Calculations on a free-standing (010) film of 6 cation layers cut from monoclinic (P21/c) HfO2 (with 1 × (O replaced by 2 Cl) on each face per 26 Å² cell) with r²SCAN+rVV10 (remark: not checked against measurements) yield a surface energy (mean of both faces, relative to the crystal and free HCl and H2O at 0 K) of 1.38 J m-2, a relative energy ΔE with the bulk m-phase (P21/c) and isolated HCl and H2O at 0 K as reference states of 377.4 meV per cation, a total-energy change per oxygen atom of the bare film replaced by 2 Cl, with uptake of HCl and release of H2O (exothermic if negative) of -0.689 eV, a magnitude of the vacuum-level step across the film of 0.02 eV and a Δ(E_vac − E_VBM) relative to the bare film (bulk VBM, mean of the two faces) of 0.34 eV. With PBEsol on r²SCAN+rVV10 geometries, we obtain for an unsupported 8-cation-layer Hf0.5Zr0.5O2 (101) slab cleaved from the tetragonal P42/nmc phase (indexed on a 3.6 × 3.6 × 5.2 Å cell, Hf and Zr in alternate planes, in-plane lattice relaxed, with areas as cut, bare) (remark: not checked against measurements) a surface energy (mean of both faces) of 1.10 J m-2, a ΔE_tot w.r.t. the bulk P21/c phase of 299.7 meV per cation, a bulk energy of the parent phase with respect to monoclinic P21/c bulk of 106.6 meV per cation and a magnitude of the vacuum-level step across the film of 0.23 eV. With one-shot HSE06 on r²SCAN+rVV10 orbitals and geometries, we obtain for an unsupported 6-cation-layer ZrO2 (001) slab cleaved from the tetragonal P42/nmc phase (reference cell for hkl: 3.6 × 3.6 × 5.2 Å, adsorbate loading per face: 4 H2O per 26 Å²) (remark: the same calculation in r2SCAN+rVV10 missed its lab check; it may have no barrier to the lower form; only metastable) a surface energy (mean of both faces, relative to the crystal and free H2O at 0 K) of -0.47 J m-2 and an energy of adsorption on the initially bare film, per H2O (negative when energetically favoured) of -0.704 eV.